First-principles data

At the r2SCAN+rVV10 level, a film of monoclinic CuAl (001) on tetragonal Ni₂B (101) shows an ideal work of separation of 3.85 J/m^2, a d_min (film–substrate) of 2.20 Å and a Φ(CuAl) − Φ(Ni₂B) of -0.973 eV.
At the r²SCAN level, Eu/InGaP₂ (001) shows a specific interfacial energy of -2.41 J/m^2.
At the r2SCAN+rVV10 with HSE06 band edges level, orthorhombic Ba₂ZnBi₂ (010) covered by tetragonal ZrO₂ (001) shows a valence band offset (ZrO₂ relative to Ba₂ZnBi₂) of -5.38 eV and a conduction band offset (ZrO₂ relative to Ba₂ZnBi₂) of 0.280 eV.
According to r2SCAN+rVV10 with HSE06 band edges, cubic BaF₂ (111) covered by rhombohedral RbHoSe₂ (0001) (remark: 4f levels left out) has a valence band offset (RbHoSe₂ relative to BaF₂) of 5.72 eV and a conduction band offset (RbHoSe₂ relative to BaF₂) of -0.553 eV.
At the r2SCAN+rVV10 level, a film of orthorhombic InPO₄ (011) on monoclinic BiVO₄ (010) shows an ideal work of separation of 0.787 J/m^2, a d_min (film–substrate) of 2.08 Å and an interfacial dipole shift of -0.00273 eV.
According to r2SCAN+rVV10, Cmc21 K2Se3(010) on I4/mmm BaO2(001) has an ideal work of separation of 0.458 J/m^2, a d_min (film–substrate) of 2.52 Å and an interfacial dipole shift of -0.626 eV.
At the HSE06 + spin-orbit coupling level, In0.1875Al0.375Ga0.4375N/GaN on GaN(0001) shows a conduction band offset (GaN relative to In₀.₁₈₇₅Al₀.₃₇₅Ga₀.₄₃₇₅N) of 0.0969 eV, a computed band gap of In₀.₁₈₇₅Al₀.₃₇₅Ga₀.₄₃₇₅N of 3.20 eV and a computed band gap of GaN of 3.22 eV.
At the r2SCAN+rVV10 with HSE06 band edges level, cubic CdTe (110) covered by monoclinic Cu₂GeSe₃ (010) shows a valence band offset (Cu₂GeSe₃ relative to CdTe) of 0.394 eV and a conduction band offset (Cu₂GeSe₃ relative to CdTe) of -0.414 eV.
At the r2SCAN+rVV10 with HSE06 band edges level, the PtSTe/WTeS vdW heterojunction (remark: this method failed a lab check: barrier for holes) shows a valence band offset (WTeS relative to PtSTe) of -0.943 eV.
According to r2SCAN+rVV10, Sc3PbN (Pm-3m) has an adhesion energy per unit area on MgO(001) at the r²SCAN+rVV10 level of 2.26 J/m^2.
According to r2SCAN+rVV10, a film of hexagonal Hf (0001) on α-W (110) has an ideal work of separation of 4.98 J/m^2, a d_min (film–substrate) of 2.68 Å and a Φ(Hf) − Φ(W) of -0.282 eV.
According to r2SCAN+rVV10 with HSE06 band edges, orthorhombic ZrGeTe₄ (010) covered by cubic AlP (110), coincidence cell 2 has a valence band offset (AlP relative to ZrGeTe₄) of -1.52 eV and a conduction band offset (AlP relative to ZrGeTe₄) of 0.111 eV.